Simulation summary

O2 adsorbed on Rh(111) precovered with 6.0 CO per nm², 1.01 nm² cell
functional: RPBE//rev-vdW-DF2
remark: the same calculation in rev-vdW-DF2 missed its lab check on clean surfaces; an adsorbed state may be short-lived
change in E<sub>ads</sub> with respect to the pristine surface (positive = less strongly bound): 0.25 eV

hexagonal WC (tungsten carbide) (P-6m2), (0001) surface, WC-type structure, 17.0 Å slab, relaxed in the 1×1 cell, cut between atomic planes 1.42 Å apart, with C outermost on one side and W on the other, on the side cut with W outermost, for the outermost W atom
functional: r²SCAN
z − z<sub>bulk</sub> (z along the outward surface normal): -0.04 Å
in-plane shift Δr<sub>∥</sub> from the bulk lattice site: 0.00 Å
net Bader charge: 0.70 e
shortest tungsten-carbon distance: 2.159 Å

bare Co(0001), tricarbonyl(trimethylenemethane)ruthenium adsorbed on a full inhibitor layer of aniline (bound by aniline → C6H6N* + ½ H2; 2.0 per nm²), 1.47 nm² cell, gas at 10 Pa
functional: transition-state theory on rev-vdW-DF2//r2SCAN+rVV10
remark: not checked against measurements; it binds more strongly between the inhibitors; rates may be too high at low temperature; the inhibitors move aside, over an unknown barrier; with estimated vibrations
log10(equilibrium coverage) of the molecularly adsorbed species at 250 °C, as a fraction of sites and with reactions neglected: -10.9

an isolated pair of neutral Ne and S atoms, lowest electronic state found
functional: scalar-relativistic r2SCAN
excitation energy from the lowest to the next electron configuration found at 0.5 Å: 0.82 eV
excitation energy from the lowest to the next electron configuration found at 2 Å: 0.83 eV
excitation energy from the lowest to the next electron configuration found at 2.2 Å: 0.62 eV
excitation energy from the lowest to the next electron configuration found at 2.4 Å: 0.34 eV
excitation energy from the lowest to the next electron configuration found at 2.6 Å: 0.19 eV
excitation energy from the lowest to the next electron configuration found at 2.8 Å: 0.10 eV

a free-standing (101) film of 8 cation layers cut from polar orthorhombic (Pca21) HfO2, polar axis c, with 1 × (O²⁻ added on the positive face and O²⁻ taken off on the negative face) per 36 Å² cell
functional: r2SCAN+rVV10
remark: not checked against measurements; includes the effect of the field from its faces' net charge
surface excess energy per unit area relative to the parent crystal, averaged over both sides: 2.228 J/m²
relative energy with the bulk monoclinic (P21/c) phase set to zero: 677.4 meV per cation
reaction energy per pair of charges placed on the surfaces, relative to the clean slab (negative if favourable): -0.644 eV

RuCp2 adsorbed on bare MgO(100), coverage 0.71 per nm², intact
functional: r2SCAN+rVV10
remark: not checked against measurements
adsorption energy (negative if bound): -0.58 eV

ZnO (zinc oxide), Na at an interstitial site
functional: HSE
remark: a lower state may be missing; this method missed its lab check
most positive stable charge: 1 e
minimum stable charge state: 0.00 e

ligand substitution [Ni(H<sub>2</sub>O)<sub>6</sub>]²⁺ + C<sub>6</sub>H<sub>15</sub>NO<sub>3</sub> ⇄ [Ni(C<sub>6</sub>H<sub>15</sub>NO<sub>3</sub>)(H<sub>2</sub>O)<sub>2</sub>]²⁺ + 4 H<sub>2</sub>O in aqueous medium, ligand, in any protonation state: triethanolamine
functional: PBE0-D3(BJ)/SMD//B3LYP-D4 with 12 explicit outer waters
remark: the same calculation in ωB97M-V/SMD missed its lab check; the method's mean absolute error on like measurements is 2.2 log units
base-10 logarithm of the binding constant K at 25 °C: 11.0

TaC (Fm-3m), interstitial Pt
functional: optB86b-vdW on r2SCAN geometries
remark: not checked against measurements; it pushes an atom of C off its site
impurity formation energy of Pt with μ_Pt = E<sub>bulk</sub>(Pt): 8.62 eV

a-InGaZnO<sub>4</sub> (low density, 5.24 g/cc), O atom (bonded to 1 In and 2 Ga; 3.82 Å from the defect) at interstitial H (charge +1; as a hydroxyl; nearest metals Ga at 2.4 Å, In at 2.6 Å, Zn at 3.2 Å, Zn at 3.4 Å and Ga at 3.8 Å)
functional: HSE06 on r2SCAN geometries
remark: such values missed their lab check; a learned potential made the glass; the structure isn't a minimum in HSE06
nuclear quadrupole coupling constant C_Q of ¹⁷O: 6.45 MHz

amorphous In-Zn oxide (In:Zn = 1:5), nearest metal to an H on metal at an O vacancy holding one H (charge +1)
functional: HSE06 on r2SCAN geometries
remark: such values missed their lab check; a learned potential made the glass; some sites include a lasting rearrangement of the glass
mean abs(C_Q) of ⁶⁷Zn for 5 sites with Zn as that atom: 15.7 MHz
lowest absolute value of C_Q(⁶⁷Zn) across 5 Zn-occupied sites: 10.9 MHz
largest absolute ⁶⁷Zn quadrupole coupling constant C_Q among 5 sites occupied by Zn: 19.7 MHz
site-to-site variation in the absolute ⁶⁷Zn quadrupole coupling constant C_Q (1σ, 5 zinc sites): 3.4 MHz

1.3 nm⁻² HCl adsorbed on β-Si<sub>3</sub>N<sub>4</sub>(0001) with 6.0 nm⁻² NH<sub>2</sub> and 6.0 nm⁻² NH, 1.50 nm² cell
functional: r2SCAN+rVV10
mean Bader charge (added Cl held by hydrogen bonds alone): -0.77 e